DFT results

With r2SCAN meta-GGA, we obtain for LiVTeO6 (space group P-31c) an electron DOS effective mass of 1.9 m₀, an effective density of states for electrons at room temperature of 6.8e+19 cm⁻³, a spacing of the two lowest CBs of 0.00 eV, an effective mass of holes of 3.6 m₀, a mdh* of 14 m₀ and a Nv at room temperature of 1.3e+21 cm⁻³.
Calculations on LiSb3O4Br2 (space group Amm2) with r2SCAN meta-GGA yield an electron DOS effective mass of 0.63 m₀, an effective density of states for electrons at room temperature of 1.3e+19 cm⁻³, a spacing of the two lowest CBs of 0.37 eV, an effective mass of holes of 1.0 m₀, a mdh* of 1.9 m₀ and a Nv at room temperature of 6.5e+19 cm⁻³.
Calculations on InAlS2 (space group C2/m) with r²SCAN+rVV10 yield an electron DOS effective mass of 0.68 m₀, an effective density of states for electrons at room temperature of 1.4e+19 cm⁻³, a spacing of the two lowest CBs of 0.44 eV, an effective mass of holes of 0.99 m₀, a mdh* of 2.0 m₀ and a Nv at room temperature of 7e+19 cm⁻³.
Calculations on C13H24OS2 (space group P2_1) with r²SCAN+rVV10 yield an electron DOS effective mass of 5.4 m₀, an effective density of states for electrons at room temperature of 3.2e+20 cm⁻³, a spacing of the two lowest CBs of 0.00 eV, an effective mass of holes of 25 m₀, a mdh* of 10 m₀ and a Nv at room temperature of 8.2e+20 cm⁻³.
Calculations on Na2CuPd2O6 (space group C2/m) with r2SCAN meta-GGA yield an electron DOS effective mass of 3.1 m₀, an effective density of states for electrons at room temperature of 1.3e+20 cm⁻³, an energy separation to the next conduction band of the same spin of 0.05 eV, an effective mass of holes of 24 m₀, a mdh* of 17 m₀ and a Nv at room temperature of 1.7e+21 cm⁻³.
Calculations on BiSF (space group P6_3mc) with r2SCAN meta-GGA yield an electron DOS effective mass of 1.2 m₀, an effective density of states for electrons at room temperature of 3.5e+19 cm⁻³, a spacing of the two lowest CBs of 0.00 eV, an effective mass of holes of 0.82 m₀, a mdh* of 2.9 m₀ and a Nv at room temperature of 1.3e+20 cm⁻³.
With r2SCAN meta-GGA, we obtain for Rb3Eu(PO4)2 (space group P-3m1) an electron DOS effective mass of 5.2 m₀, an effective density of states for electrons at room temperature of 3e+20 cm⁻³, an energy separation to the next conduction band of the same spin of 4.76 eV, an energy offset to the CBM of the other spin channel of 3.96 eV, an effective mass of holes of 5.5 m₀ and a mdh* of 6.6 m₀.
Calculations on tungstic oxide (WO3) (space group R-3c) with r2SCAN meta-GGA yield an electron DOS effective mass of 1.8 m₀, an effective density of states for electrons at room temperature of 6e+19 cm⁻³, a spacing of the two lowest CBs of 0.00 eV, an effective mass of holes of 3.3 m₀, a mdh* of 15 m₀ and a Nv at room temperature of 1.5e+21 cm⁻³.
Calculations on Ca2PtO4 (space group Cmmm) with r2SCAN meta-GGA yield an electron DOS effective mass of 4.0 m₀, an effective density of states for electrons at room temperature of 2e+20 cm⁻³, a spacing of the two lowest CBs of 1.05 eV, an effective mass of holes of 1.8 m₀, a mdh* of 2.1 m₀ and a Nv at room temperature of 7.5e+19 cm⁻³.
With r²SCAN+rVV10, we obtain for AgSbSe2 (space group C2/c) an electron DOS effective mass of 1.4 m₀, an effective density of states for electrons at room temperature of 4.1e+19 cm⁻³, a spacing of the two lowest CBs of 0.00 eV, an effective mass of holes of 0.61 m₀, a mdh* of 1.6 m₀ and a Nv at room temperature of 5.3e+19 cm⁻³.
With r²SCAN+rVV10, we obtain for PSeBr (space group P2_1/c) an electron DOS effective mass of 1.2 m₀, an effective density of states for electrons at room temperature of 3.2e+19 cm⁻³, a spacing of the two lowest CBs of 0.10 eV, an effective mass of holes of 1.8 m₀, a mdh* of 2.6 m₀ and a Nv at room temperature of 1e+20 cm⁻³.
Calculations on RbCrGeS3 (space group P2_1/m) with r2SCAN meta-GGA yield an electron DOS effective mass of 1.0 m₀, an effective density of states for electrons at room temperature of 2.6e+19 cm⁻³, an energy separation to the next conduction band of the same spin of 0.02 eV, an energy offset to the CBM of the other spin channel of 0.44 eV, an effective mass of holes of 1.0 m₀ and a mdh* of 1.9 m₀.